First-principles data

DFT (PBEsol) gives Mg2LaTaO6 (magnesium lanthanum tantalum oxide) in R-3, #148 (remark: doubtful) a hole mass (harmonic mean over directions) of 1.676 m_e.
MACE-MPA-0 (machine-learned potential) gives V2MoO8 in P1 (P1 order) a shear modulus (Hill average) of 32.81 GPa, a Young's modulus (Hill average) of 85.11 GPa, a highest zone-centre vibration of the computed cell of 1021 cm⁻¹, a Poisson's ratio (Hill average) of 0.297, a longitudinal speed of sound in a polycrystal of 5.664 km/s and a transverse speed of sound in a polycrystal of 3.043 km/s.
hybrid DFT (HSE06) predicts that VSe (vanadium(II) selenide) in P63/mmc, #194 (+2.4% biaxial strain parallel to (10-10), zero out-of-plane strain) (remark: not the ground state) has a magnetic moment of 1.50 μB per atom.
evGW0@PBEsol gives NaIrS2 (sodium iridium sulfide) in P-3m1, #164 a calculated band gap of 1.91 eV.